{"formula": "K2PdZnCdCl8", "sg": "Cm", "xc": "DFT-PBEsol", "highest phonon frequency at q = 0 for the cell used in the calculation [1/cm]": 357.9}
{"formula": "In3AlP3Sb", "sg": "Pm", "case": "As substituting for Sb, 1 in 4", "xc": "OFR2", "remark": "doubtful: it includes the strain energy of another functional's geometry", "substitution energy E_sub [eV]": -0.72}
{"formula": "Ni3Si", "sg": "Pm-3m", "case": "(311) surface, 5.2 Å film", "xc": "r2SCAN+rVV10", "density of states within about 0.2 eV of the Fermi energy [states/eV per atom]": 0.831}
{"formula": "PtTe₅(100) surface", "sg": "P2/m", "case": "5.1 Å film", "xc": "rVV10", "remark": "doubtful: it includes the strain energy of another functional's geometry", "surface energy γ [J/m^2]": 0.40}
{"formula": "Al₃PAs₂(100) surface", "sg": "I-4m2", "case": "6.0 Å film", "xc": "DFT-PBEsol", "nearest-neighbor distance averaged over all atoms [Å]": 2.403, "film thickness (nucleus to nucleus) [Å]": 4.478, "minimum nearest-neighbour distance [Å]": 2.350}
{"formula": "La₂ScAg(110) surface", "sg": "P4mm", "case": "20.1 Å film", "xc": "DFT-r2SCAN", "nearest-neighbor distance averaged over all atoms [Å]": 3.077, "film thickness (nucleus to nucleus) [Å]": 17.88, "minimum nearest-neighbour distance [Å]": 2.771}
{"formula": "scandium sesquitelluride(010) surface", "sg": "Immm", "case": "17.3 Å film", "xc": "DFT-HSE06", "theoretical smallest direct gap [eV]": 1.018}
{"formula": "Li₂CdGe", "sg": "Fm-3m", "case": "Cd_Li⁰, 32-atom cell", "xc": "DFT-r2SCAN", "density of states within about 0.4 eV of the Fermi energy [states/eV per atom]": 0.237}
{"formula": "LaAu2AgAl2", "sg": "P-3m1", "case": "(10-10) surface, 11.5 Å film", "xc": "DFT-HSE06", "WF [eV]": 4.31}
{"formula": "Fe₂Pd₈Al(001) surface", "sg": "C2/m", "case": "11.6 Å film", "xc": "DFT-r2SCAN", "magnetization M [Bohr magnetons per atom]": 0.77}
{"formula": "YGe", "sg": "Pnma", "xc": "HSEsol", "theoretical band gap E_g [eV]": 0.00, "measured": "YGe (Cmcm): band gap 0 eV (metallic, no gap)"}
{"formula": "ZrTiN(100) surface", "sg": "Pmmn", "case": "9.5 Å film", "xc": "HISS", "theoretical band gap E_g [eV]": 0.00}
{"formula": "orthorhombic copper germanium selenide", "case": "Zn_Cu, 25% Zn", "xc": "DFT-PBEsol", "density of states within about 0.4 eV of the Fermi energy [states/eV per atom]": 0.167}
{"formula": "Au₂ZnAt₄", "sg": "I-42m", "xc": "DFT-PBEsol", "bulk elastic modulus [GPa]": 18}
{"formula": "A15 Nb3Sn", "sg": "Pm-3n", "case": "Mo substituting for Nb, 1 in 24", "xc": "DFT-HSE06", "density of states within about 0.4 eV of the Fermi energy [states/eV per atom]": 0.883}
{"formula": "Na2LaBiTe4", "sg": "P2/m", "case": "neutral Bi interstitial, 32-atom cell", "xc": "r2SCAN+D4", "total spin magnetic moment of the cell [μ_B]": 1, "largest local magnetic moment (spin contribution) [μ_B]": 0.265}
{"formula": "Ag₃In(10-10) surface", "sg": "P6₃/mmc", "case": "10.2 Å film", "xc": "DFT-r2SCAN", "WF [eV]": 4.29}
{"formula": "Zn6S3Se2Te", "sg": "P3m1", "case": "neutral S vacancy (site 2 of 3), 36-atom cell", "xc": "DFT-HSE06", "theoretical largest spacing between adjacent energy levels near the Fermi level [eV]": 0.786, "theoretical energy gap between occupied and unoccupied states [eV]": 0.786}
{"formula": "ScTe4", "case": "(100) film, about 13 Å thick", "xc": "DFT-PBEsol", "length of lattice vector a [Å]": 6.304, "b lattice parameter [Å]": 7.594, "nearest-neighbor distance averaged over all atoms [Å]": 2.870, "geometric thickness (center to center of the outermost atoms) [Å]": 10.17}
{"formula": "VGeSb", "sg": "P4/nmm", "xc": "DFT-PBEsol", "elastic constant C33 [GPa]": 264.2, "elastic constant C44 [GPa]": 99.47, "Voigt-Reuss-Hill Poisson ratio ν_VRH": 0.197, "aggregate compressional wave velocity V_P [km s⁻¹]": 5.706, "transverse acoustic velocity v_T in polycrystalline form [km s⁻¹]": 3.506, "Debye temperature (elastic) [K]": 448.8}
{"formula": "orthorhombic calcium zirconium trioxide", "sg": "Pnma", "xc": "DFT-HSE06", "theoretical largest spacing between adjacent energy levels near the Fermi level [eV]": 5.694, "theoretical energy gap between occupied and unoccupied states [eV]": 5.694}
{"formula": "Hf₂ZrSnS₈", "sg": "C2/m", "case": "two-dimensional (2D) nanosheet, 3 layers", "xc": "BEEF-vdW", "theoretical band gap E_g [eV]": 1.02}
{"formula": "LaMo2Si2C", "sg": "P4/mmm", "case": "Al substituting for Si, 1 in 8", "xc": "DFT (LDA)", "density of states within about 0.4 eV of the Fermi energy [states/eV per atom]": 0.526}
{"formula": "NbNi₈", "case": "thin (100)-oriented layer, about 11 Å thick ({110} on the underlying cubic axes), with Pd for the outermost Ni", "xc": "DFT-r2SCAN", "magnetization M [Bohr magnetons per atom]": 0.30}